First-principles data

A surface Ti atom (bonded to H and 5 N; 0.1 Å below the adsorbate-free surface's top heavy atom; one of 2 alike) beside intact adsorbed SiH3(NiPr2) on clean (100)-oriented TiN surface (adsorbed at an areal density of 0.86/nm²) was studied in RPBE ΔSCF on r²SCAN+rVV10 geometries (remark: its lab check passed, but had no case like this), where its titanium 2p3/2 core-electron binding energy shift (ΔCEBE) from the same level in the substrate equals 0.03 eV.